* TaMo3S7Se (space group P3m1), Br substituting for S (site 3 of 7), 1 in 28: HSE06+D3(BJ) density of states within about 0.4 eV of the Fermi level 0.088 states/eV per atom
* TiTa5Pt2 (space group P-4m2): EAM (force field) volume 18.0 Å³/atom
* V2Pt(001) surface (space group Fmmm), 11.7 Å film: LDA (remark: doubtful: it includes the strain energy of another functional's geometry) surface energy 3.62 J/m2
* MgZn6O7 (space group Imm2), neutral O interstitial, 28-atom cell, from the pure elements: MACE-MPA-0 (machine-learned potential) formation energy 1.42 eV
* Pb2Sn2SeTe2S (space group Pm): GGA-PBEsol volume 29.3 Å³/atom
* CdSiN2 (space group Pna21), (010) surface, 13.3 Å film: HISS computed smallest direct gap 3.679 eV
* 1T-TiSe2 (space group P-3m1), Co-for-Ti substitution (Co_Ti), 1 in 9: r²SCAN (remark: doubtful: it includes the strain energy of another functional's geometry) substitution energy 3.49 eV
* Cs2UBr6(111) surface (space group Fm-3m), 6.4 Å film: HISS magnetic moment 0.22 μB/atom
* Ga7PAs2Sb4 (space group Imm2), neutral Ga vacancy defect (Vac_Ga) (site 6 of 7), 28-atom cell, from the pure elements: vdW-DF-C09 (remark: doubtful: it includes the strain energy of another functional's geometry) formation energy 2.94 eV
* Co2CuNiP2 (space group P-4m2): PET-OMat-S (machine-learned potential) energy of mixing from CoNiP and CoCuP in the P4/nmm structure 3.070 meV/atom
* KSr2InBr6 (space group R3), neutral Sr vacancy defect (Vac_Sr) (site 1 of 2), 30-atom cell: GGA-PBEsol mean outward shift of the defect site's first shell of neighbours 0.246 Å, largest shift of a host atom 0.888 Å
* Sr5Au4Ge (space group P4/mmm), Ba-for-Sr substitution (Ba_Sr) (site 3 of 3), 1 in 20: r²SCAN substitution energy 0.08 eV
* Sc2Se3 (space group P2_1/m): HISS computed smallest direct gap 2.267 eV [observed: Sc2Se3 (Fddd): band gap 2.13 eV]
* monoclinic ZnMoO4, Mn-for-Mo substitution (Mn_Mo), 1 in 4: HSE lattice constant a 4.667 Å, lattice constant b 5.716 Å, lattice constant c 4.893 Å, mean distance from the doped site to its 4 nearest neighbours 1.867 Å, change in volume per atom -1.041 %
* Cu2Cr3TaS8 (space group P2/m), Co substituting for Cu, 1 in 4: HSE (remark: not the ground state) substitution energy -0.59 eV
* Ca2Rh6B(111) surface (space group Fm-3m), 9.3 Å film: BEEF-vdW work function 4.13 eV